Ge(111), with one H on each top Ge atom, etch step (*Ge)GeF3 + HF(g) → *GeH + GeF4(g) (HF breaking the last Ge-Ge back bond; once the site has reacted with 2 HF), 1.25 nm² cell | rev-vdW-DF2//r²SCAN+rVV10 (remark: r2SCAN+rVV10 missed its lab check on barriers; a barrierless path may exist; may include the relief of strain in an etched pit; other bonds change too) | reverse barrier (from an intermediate): 0.73 eV
gas-phase reaction Ga(nBu)Cl2 → GaHCl2 + C4H8, C4H8: 1-butene | PBE0-D3(BJ) (remark: not checked against measurements) | reaction enthalpy at 298 K: 132.7 kJ/mol | reaction entropy at 298 K and 1 bar: 168 J/(mol K)
NH2/H-terminated AlN(10-10) (one NH2 on each surface Al, one H on each surface N), band of the rock of NH2 bonded to Al (2 modes per cell) at the reacting site before the step N-H* + SiMe3(NMe2) → N-SiMe3* + HNMe2, 0.9 nm² surface cell | r²SCAN+rVV10 (remark: less sure, as it couples to atoms that were held) | harmonic wavenumber (intensity-weighted mean): 730 cm-1 | harmonic wavenumber with D in place of H: 566 cm-1
amorphous In-Ga-Zn-O (In:Ga:Zn = 4:2:3), O atom (bonded to 1 In, 2 Ga and 1 Zn at 1.89 to 2.61 Å), undefected host, quenched structure no. 2 | LAK on r²SCAN geometries (remark: such values missed their lab check; a learned potential made the glass) | quadrupole coupling C_Q of ¹⁷O: -3.23 MHz
gas-phase dissociative electron attachment e⁻ + Mo(O)EtCl → Mo(O)Et⁻ + Cl | B2GP-PLYP-D3(BJ)//ωB97X-D3(BJ) (remark: not checked against measurements; a ground state's spin is unsure; spin-contaminated) | thermochemical threshold energy at 0 K: 3.85 eV
Si [No. 227], substitutional V on the Si site at the 30° Shockley partial dislocation, Burgers vector 1/6⟨112⟩, line along ⟨110⟩, glide plane (111), core structure: glide set, with its core atoms paired along the line, one defect per 15.4 Å of line | r2SCAN meta-GGA (remark: not checked against measurements) | transition level above the bulk valence band (0/-1, at the core): 0.54 eV | transition level above the bulk valence band (0/-1, in the bulk): 0.10 eV
gas-phase reaction [Mg(OH)2]2 → 2 Mg(OH)2 | a collision-limit estimate on PBE0-D3(BJ) (remark: not checked against measurements) | log10 of an upper bound on the high-pressure rate constant in s⁻¹ (200 °C): -12.3 | log10 of an upper bound on the high-pressure rate constant in s⁻¹ (300 °C): -6.9 | log10 of an upper bound on the high-pressure rate constant in s⁻¹ (400 °C): -3.1
ZnS [No. 216], intrinsic stacking fault (ISF) on (111), with a periodicity of 44 Å | r2SCAN meta-GGA (remark: not checked against measurements; a shift away from the gap comes only from the repetition) | computed band gap narrowing: -0.007 eV | valence band edge relative to the perfect crystal's: 0.004 eV | conduction band edge relative to the perfect crystal's: 0.011 eV
gas-phase reaction Sn(NMe2)4 → SnH(NMe2)3 + MeN=CH2 | ωB97M-V//PBE0-D3(BJ) (remark: not checked against measurements) | reaction enthalpy at 298 K: 96.0 kJ/mol | Gibbs energy of reaction at 298 K and 1 bar: 40 kJ/mol | Gibbs energy of reaction at 500 K and 1 bar: 0.0 kJ/mol | Gibbs energy of reaction at 700 K and 1 bar: -39 kJ/mol
bare W(110), C atom (in C2H5; bonded to 2 H and C, and to 3 W of the surface; one of 2 alike) of reacted AlEt3 (split into C2H5Al (on W) and 2 × C2H5 (on W)), coverage 0.88 per nm² | PBEsol ΔSCF on r²SCAN+rVV10 geometries (remark: its lab check passed, but had no case like this; other products may be lower) | core-level C 1s binding energy (from the Fermi level, calibrated to one measured line): 285.09 eV
N2H4 adsorbed on bare Mo(110), coverage 0.89 per nm², intact | r²SCAN+rVV10 (remark: this method missed its lab check) | adsorption energy (negative if bound): -1.89 eV
the reaction Al(CH3CH(CH2)CH3)(CH3CH(CH3)O)* → Al(CH3CH(CH2)CH3)* + CH3CH(CH3)O* on Al-terminated Al3Ti(110) | harmonic transition-state theory on optB88-vdW//rev-vdW-DF2 (remark: the same calculation in rev-vdW-DF2 missed its lab check on barriers; the saddle has no imaginary mode on a rigid slab) | log10 of the forward rate constant in s⁻¹ (200 °C): 4.5 | log10 of the forward rate constant in s⁻¹ (300 °C): 5.8 | log10 of the forward rate constant in s⁻¹ (400 °C): 6.8 | log10 of the backward rate constant in s⁻¹ (300 °C, per site at unit coverages): 9.2
hexagonal BN, complex formed by hydrogen at an interstitial site and hydrogen at an interstitial site, at the measured lattice, charge -1, spin 1/2, about C2h symmetry, nucleus: N with 3 B at 1.43 to 1.50 Å, 2.14 Å from the atom with the most spin, mean of 2 alike | r²SCAN on HSE06 geometries (remark: this charge is never the stable one) | quadrupole coupling eQVzz/h of ¹⁴N: -0.51 MHz | net spin on the atom (in its Voronoi cell): 0.009 electrons
Sc adatom on free-standing 1H-MoSe2 monolayer with a Mo monovacancy | r²SCAN+rVV10 (remark: not checked against measurements; the atom falls into the opening, which then holds it; leaving the opening costs more) | barrier to pass through the sheet from where it lands: 0.00 eV
a shorted capacitor of tetragonal (P4mm) PbTiO3 (001) between SrO-ended SrVO3(001) electrodes, 17 cation planes thick, ending in TiO2, cubic perovskite SrVO3 strained to fit the film, abrupt single-domain model | LDA on r²SCAN+rVV10 geometries (remark: not checked against measurements; sensitive to spin; carriers spilled into the film in r2SCAN+rVV10, so barriers and fields reflect a pinned band edge, not the interface) | out-of-plane electric field in the film (negative if it opposes the polarization): -3.5 MV/cm
methylated amorphous SiO2 with 2.8 Si-CH3/nm² and 1.4 OH/nm² (model of SiOCH), reaction C4H12NSi* + H2O → C4H13NOSi + H* at a full inhibitor layer of bis(dimethylamino)dimethylsilane (bound by SiMe2(NMe2)2 + H* → SiC4H12N* + C2H7N; 0.7 per nm²), surface cell area 1.45 nm² | r²SCAN+rVV10 (remark: this method missed its lab check on layers' densities and losses; one patch of a glass that a learned potential made; the slab may have a lower form) | activation barrier (from the adsorbed state): 1.59 eV | transition-state energy (relative to the separated reactants): 1.25 eV | reaction energy (from the separated reactants to the adsorbed products): -0.25 eV | reaction energy (from the separated reactants to the separated products): 0.60 eV | desorption energy of the gaseous product: 0.85 eV
Ru(chd)(CO)3 adsorbed on Ru(10-11), chd: 1,3-cyclohexadiene | detailed balance with unit sticking on r²SCAN+rVV10//rev-vdW-DF2 (remark: the same calculation in rev-vdW-DF2 missed its lab check on binding energies; some starts fell apart, so it may be short-lived) | log10 of the desorption rate constant in s⁻¹ (200 °C): -36.5 | log10 of the desorption rate constant in s⁻¹ (300 °C): -26.7 | log10 of the desorption rate constant in s⁻¹ (400 °C): -19.8
the gas-phase reaction HfEt(OMe)3 → HfEt(OMe)2 + OMe | a collision-limit estimate on PBE0-D3(BJ) (remark: not checked against measurements) | log10 of an upper bound on the high-pressure rate constant in s⁻¹ (200 °C): -34.5 | log10 of an upper bound on the high-pressure rate constant in s⁻¹ (300 °C): -25.0 | log10 of an upper bound on the high-pressure rate constant in s⁻¹ (400 °C): -18.3
S substituting for Al at the Σ3 (111)[1-10] symmetric tilt grain boundary in IrAl with the CsCl structure, 0.62 nm² per solute atom | DFT (PBEsol) (remark: not checked against measurements; the fracture surfaces are metastable) | Rice-Wang change in the work of separation per solute atom (negative if embrittling) (solute at its most stable site on either fracture surface): -2.91 eV
amorphous Ga-Zn oxide (Ga:Zn = 1:5), Zn atom (bonded to 4 O; 3.82 Å from the defect) at an O vacancy (charge +2; the missing O was bonded to 4 Zn; nearest metals Zn at 2.3 Å, Zn at 2.7 Å, Zn at 2.8 Å, Zn at 3.4 Å and Zn at 3.7 Å) | HSE06 on r²SCAN geometries (remark: such values missed their lab check; a learned potential made the glass) | quadrupole coupling C_Q of ⁶⁷Zn: -27.5 MHz
substitutional N on one Si site 0.5 Å below the Si-terminated (112) surface of tetragonal MoSi2, relaxed N position: off-site | rev-vdW-DF2 (remark: metastable, as a structure with a displaced host atom lies over 1 eV lower) | height of N above the clean surface's top atoms: -1.09 Å | displacement of N from the lattice site: 1.01 Å | distance from N to the nearest Si: 1.77 Å | distance from N to the nearest Mo: 2.12 Å | Bader charge of N: -1.58 e | largest displacement of a host atom: 0.37 Å
a-InGaZnO4 at a low density of 5.53 g/cm³, O atom (bonded to 1 In and 3 Zn; 2.94 Å from the defect) at an O vacancy holding two H (charge 0; as two H on metals; the missing O was bonded to 1 In, 1 Ga and 1 Zn; nearest metals Zn at 2.6 Å, In at 2.6 Å, Ga at 2.7 Å, Zn at 2.9 Å and Zn at 3.2 Å) | r2SCAN meta-GGA (remark: not checked against measurements; a learned potential made the glass; with the core hole its sign may differ) | initial-state O 1s binding-energy shift (relative to its element's mean in the defect-free film): 0.47 eV | initial-state O 1s binding-energy shift (relative to the same atom without the defect): 0.52 eV
Sn at the Σ5 (310)[001] symmetric tilt grain boundary in fcc Au, substituting for Au 1.1 Å from the boundary plane, one solute atom per 0.54 nm² | r2SCAN meta-GGA (remark: this method missed its lab check) | segregation energy from a substitutional site in bulk Au (negative if bound): -0.43 eV
amorphous In-Ga-O with In:Ga = 1:1, Ga atom (bonded to 4 O at 1.80 to 1.89 Å) (the higher in coupling of 2 such), undefected host, quenched structure no. 4 | r2SCAN meta-GGA (remark: such values missed their lab check; a learned potential made the glass) | quadrupole coupling C_Q of ⁷¹Ga: -14.0 MHz | field-gradient asymmetry η: 0.39
C2H4* → CH2CH* + H* on the Si-terminated NbSi2(10-12) surface | harmonic transition-state theory on optB88-vdW//rev-vdW-DF2 (remark: the same calculation in rev-vdW-DF2 missed its lab check on barriers) | log10 of the forward rate constant in s⁻¹ (200 °C): 5.1 | log10 of the forward rate constant in s⁻¹ (300 °C): 6.6 | log10 of the forward rate constant in s⁻¹ (400 °C): 7.6 | log10 of the backward rate constant in s⁻¹ (300 °C, per site at unit coverages): 4.5 | log10 of the reaction probability per collision from the gas (300 °C): -1.4
cleavage of the Si–H bond in the Si(GeH3)2(SiH3)–H cluster model of SiGe by HF2⁻ in aqueous solution, extra explicit waters: 3, etchant: 1 M, mechanism: associative | r²SCAN-D4/SMD//B3LYP-D4 (remark: this method missed its lab check) | Gibbs energy barrier at 25 °C (largest rise from the reactants or any minimum reached first): 77.7 kJ/mol | log10 of the Eyring rate per bond in s⁻¹ (25 °C, 1 mol/L of etchant): -0.8
KTaO3 crystallized in a perovskite lattice, (001) film coherently strained by -2% in plane, P4mm, pseudocubic frame with a ≤ b, monodomain at 0 K and fixed strain | DFT (PBEsol) (remark: the same calculation in r2SCAN+rVV10 missed its lab check; the cell is polar, so this may be a frozen ferroelectric's response; the soft mode is very sensitive to the pseudopotentials) | permittivity between fields of ±1 MV/cm (normal to the film): 27.8 | polarization induced by 1 MV/cm (normal to the film, in the stiffer sense): 2.20 μC/cm² | energy density stored at 1 MV/cm (normal to the film, in the stiffer sense): 1.07 J/cm³
gaseous SnCl3Br, name: bromotrichlorotin | ωB97M-V//ωB97X-D3(BJ) | change in the cation's energy on relaxing from the neutral's geometry: -0.66 eV | change in the anion's energy on relaxing from the neutral's geometry: -1.13 eV
wet-etch step in which aqueous H2F3⁻ breaks the Ge-Si bond of the SiGe cluster model Ge(SiH3)(OH)2-SiH3, plus 3 explicit H2O, etchant conc. 1 M, proceeding associatively on a path other than the lowest found | r²SCAN-D4/SMD//B3LYP-D4 (remark: this method missed its lab check; ωB97M-V's barriers for Ge and SiGe are far above those from measured etch rates) | Gibbs energy barrier at 25 °C (largest rise from the reactants or any minimum reached first): 138.2 kJ/mol
As on Ga's site near the interface of Al2O3 on As-terminated In0.5Ga0.5As(001), 2.2 Å into the In0.5Ga0.5As from interface 2, the lower As-terminated (001) face of In0.5Ga0.5As against Al2O3, at a site bonded to 4 As | HSE06 hybrid DFT (remark: one site in one model; this method missed its lab check; includes rebonding) | vertical level above valence band of In0.5Ga0.5As (charge +1 to 0): 0.58 eV | relaxation energy after the vertical transition (charge +1 to 0): 0.29 eV | vertical level above valence band of In0.5Ga0.5As (charge 0 to +1): -0.02 eV | relaxation energy after the vertical transition (charge 0 to +1): 0.31 eV | mass-weighted displacement ΔQ between the charge states (+1/0): 5.4 amu^½ Å
surface reaction Cu(acac)2(ads) → Cu(CH3C(O)CHC(CH2)O)(acac)(ads) + H(ads) on Cu(111), acac: acetylacetonate | r²SCAN+rVV10//rev-vdW-DF2 (remark: this method puts whole depositions too far uphill) | reaction energy (each species adsorbed separately): -0.13 eV
polar Pca2₁ phase of HfO2 with 3.12 cat.% Al and 3.12 cat.% Nb, stress-free, single Hf30AlNbO64 special quasirandom structure, lowest-barrier path found without constraints for polarization reversal in 32 formula units | r2SCAN meta-GGA (remark: not checked against measurements) | switching barrier: 56.1 meV per formula unit